N vacancy near the interface of SiO2 on polar GaN surfaces, GaN (000-1) N-face against SiO2, interface 2, 5.9 Å into GaN, site bonded to 4 Ga
functional: HISS
remark: one site in one model; a metastable level in HSE06; the same calculation in HSE06 missed its lab check
thermodynamic charge transition level ε(+2/+1) referenced to the GaN valence band maximum: 0.76 eV

Ga vacancy near the interface of Al2O3 on GaN(0001), 1.6 Å into the GaN from interface 2 (N-face (000-1) GaN against Al2O3), site bonded to 4 N
functional: TASK
remark: one site in one model; a metastable level in HSE06; the same calculation in HSE06 missed its lab check
thermodynamic charge transition level ε(0/-1) referenced to the GaN valence band maximum: 0.84 eV